Computed values

Task: estimate the CCSD(T)//PBE0-D3(BJ) result for the gas-phase reaction Al(CH3)2Cp → Al(CH2)Cp + CH4 (remark: not checked against measurements).
Answer: ΔrH(298 K) 222.8 kJ mol⁻¹

Task: estimate the r2SCAN meta-GGA result for C on O's site next to Nb on Hf's site in monoclinic HfO2 (space group P21/c) (charge +3, at a 3-fold site of O, C1 symmetry, atom: the defect's C, with 2 O, 1 Nb and 2 Hf as neighbours) (remark: the structure may be metastable in r2SCAN).
Answer: largest principal self-force constant with all other atoms frozen 33.1 eV/Å², middle eigenvalue of the on-site force-constant matrix with all other atoms held fixed 20.7 eV/Å² and smallest eigenvalue of the on-site force-constant matrix with all other atoms held fixed 9.54 eV/Å²

Q: What does HSE06 hybrid DFT give for a C dangling bond (backed by three Si, a C adatom on the hollow site) near the interface of SiO2 on the polar faces of 4H-SiC (model 3) (0.4 Å into the amorphous SiO2 from interface 1, the Si face, (0001), of 4H-SiC against SiO2, Fermi level at the VBM of 4H-SiC, against H2 molecules) (remark: one site in one model; not checked against measurements)?
A: The formation energy relative to the H-passivated site (q = +1) is 2.30 eV, the formation energy relative to the H-passivated site (q = 0) is 2.46 eV and the formation energy relative to the H-passivated site (q = -1) is 4.59 eV.

Task: estimate the HSE06 on r2SCAN geometries result for an O atom (bonded to 1 In and 3 Zn; 2.98 Å from the defect) at an O vacancy holding one H (charge +1; as H on metal; the missing O was bonded to 1 In, 1 Ga and 2 Zn; nearest metals Ga at 1.9 Å, In at 2.2 Å, Zn at 2.3 Å, Zn at 2.5 Å and Zn at 3.6 Å) in non-crystalline InGaZnO4 formed by cooling at 270 kelvin per picosecond (remark: such values missed their lab check; a learned potential made the glass; includes a lasting rearrangement of the glass).
Answer: C_Q (e²qQ/h) of ¹⁷O -0.82 MHz

Q: What does HSE06 (relaxed in HSE06) give for Cl on O's site in amorphous In-Zn oxide (In:Zn = 2:1) (at an O site originally bonded to In at 2.07 Å, In at 2.15 Å, In at 2.23 Å, In at 2.52 Å) (remark: a learned potential made the glass; not checked against measurements; one site in one model; the ion has left its site, so it's more like an interstitial near a neutral vacancy; includes a lasting rearrangement of the glass)?
A: The trap depth Ec − Et (+/-) is -0.94 eV.

Task: estimate the rev-vdW-DF2 result for the (112) slab of tetragonal WSi2 with one In atom substituted at the W site 5.1 Å below its Si-terminated surface.
Answer: height of In relative to the top atomic plane of the clean surface -5.00 angstrom, displacement Δr of In from its nominal lattice site 0.12 angstrom, distance between In and the closest Si atom 2.73 angstrom, distance between In and the closest W atom 3.15 angstrom, net charge on indium (Bader partitioning) 0.40 e and maximum host-atom displacement 0.28 angstrom

Task: estimate the r2SCAN+rVV10//rev-vdW-DF2 result for the reaction Ir(EtCp)(chd)(g) + 35/2 H2(g) → Ir(s) + 13 CH4(g) (chd: 1,3-cyclohexadiene) (remark: this method missed its lab check, putting depositions too far uphill).
Answer: electronic energy of reaction -15.90 eV, Gibbs reaction energy at 200 °C, all gases at 1 bar each -11.10 eV, Gibbs reaction energy at 300 °C, all gases at 1 bar each -10.62 eV and Gibbs reaction energy at 400 °C, all gases at 1 bar each -10.09 eV

Q: What does HSE06 ΔSCF on r2SCAN geometries give for the silicon vacancy in 4H-silicon carbide (4H polytype, charge -4, on the Si site with 4 C at 1.88 to 1.89 Å, atom: C with 3 Si at 1.77 Å, 2.1 Å from the defect) (remark: such values missed their lab check)?
A: The C 1s core-level shift relative to the same site in the perfect crystal is -3.47 eV and the C 1s core-level shift with respect to the site-averaged pristine bulk value is -3.50 eV.

Task: estimate the PBE0-D3(BJ)//ωB97X-D3(BJ) result for the gas-phase dissociative ionization e⁻ + Se(OH)(OMe) → Se(OH) + OCH3⁺ (rearranged) + 2 e⁻ (remark: not checked against measurements).
Answer: thermochemical threshold Eth(0 K) 9.65 eV

Task: estimate the r2SCAN meta-GGA result for P on the Cu site at the metastable symmetric Σ5 [001] tilt boundary with (310) boundary plane in θ-CuAl2 (A = 0.91 nm² per solute) (remark: not checked against measurements).
Answer: Rice-Wang change in work of separation per solute atom, solute left in its as-cleaved position (negative if embrittling) -0.39 eV, ΔW_sep per unit area, no solute redistribution after cleavage -0.07 J/m^2 and free-surface segregation energy ΔE_seg^FS in CuAl2, relative to the solute on a substitutional bulk site, with the solute where cleavage leaves it (negative = segregation favored) -1.27 eV

Task: estimate the r2SCAN ΔSCF result for Sn on Si's site next to a vacancy of Si in alpha-quartz SiO2 (space group P3221) (charge 0, atom: O with 2 O at 1.44 to 1.48 Å, part of the defect) (remark: such values missed their lab check; less sure, as charge may have moved towards the hole).
Answer: O 1s BE shift vs. pristine crystal 3.68 eV and core-hole screening component of the oxygen 1s XPS chemical shift vs. the defect-free crystal -1.32 eV

Q: What does HSE06 hybrid DFT give for hydrogen on the germanium site in zincblende Ge0.5Si0.5 (space group No. 216)?
A: The r_min(H–Si), charge state q = +1 is 1.50 angstrom, the H off-site displacement, q = +1 is 1.01 angstrom, the r_min(H–Si), charge state q = 0 is 1.50 angstrom, the H off-site displacement, q = 0 is 1.01 angstrom, the r_min(H–Si), charge state q = -1 is 1.54 angstrom and the H off-site displacement, q = -1 is 1.09 angstrom.